Computed values

Task: estimate the r2SCAN meta-GGA result for LaAl4 (I4/mmm, No. 139).
Answer: formation energy from the elements -0.4 eV per atom
Experimentally, LaAl4 (β') has a formation enthalpy of -176 kJ/mol, or -0.365 eV/atom.

Task: estimate the r2SCAN meta-GGA result for the (11-20) surface plane of Nb3W5 (R3m, No. 160) (remark: on (11−20), next to Nb and W).
Answer: r²SCAN co-adsorption energy of adjacent H2 fragments -1.84 eV

Task: estimate the the study of doping limits (r²SCAN, against HSE06's band edges) result for Cd3ZnO4 (Pmn21).
Answer: p-type dopability limit above the valence band edge 0.36 eV and E_CBM − E_pin for n-type doping -2.29 eV

Task: estimate the r2SCAN meta-GGA result for the (100) surface of Ca3Pt2Ga2 (Pbcm).
Answer: r²SCAN adsorption energy of H -0.88 eV, r²SCAN adsorption energy of S -2.899 eV and r2SCAN-calculated ΔΔE_ads(H − S) 2.02 eV